Computed values

According to r²SCAN, Zr<sub>6</sub>AgSb<sub>2</sub> (space group P-62m) has a unscreened plasma energy of free electrons of 2.94 eV, a least unscreened plasma energy over polarisations of 1.75 eV, a lowest plasmon of 16.17 eV, a sunlight absorbed by an opaque piece of 45 %, a daylight through a 10 nm film of 23 % and a width of hyperbolic range of 0.00 eV.